DFT results

monoclinic ZnNi2GeO5 (C2) by r2SCAN+U → energy of formation -1.57 eV per atom
orthorhombic TlNiO3 (Pnma), double counting: following, bands: r2scan, kelvin: 600 by r2SCAN+DMFT at 600 K → magnetic ions' share of the states at the poorer edge of the gap by DMFT, taken as 0 if there is no gap or a wide band sets it 0.00 %
MnZn2Ga2P4 (P-421m) by r2SCAN+rVV10 → energy of formation -0.40 eV per atom
Li3AlF6 (R3) by r2SCAN0 → net moment 0.00 μB per atom
tetragonal Co2NiAl4 (I4/mmm) by DFT-r2SCAN → bulk modulus 150 GPa
monoclinic Pt3CTe (Pc) by r2SCAN+rVV10 → net moment 0.00 μB per atom
orthorhombic NbPd3Te3 (Pnma) by r2SCAN+rVV10 → net moment 0.00 μB per atom
hexagonal Hg3AsS4Cl (P6_3mc) by DD-r2SCANH with spin-orbit coupling → excess of the least direct gap over the band gap by DD-r2SCANH 0.44 eV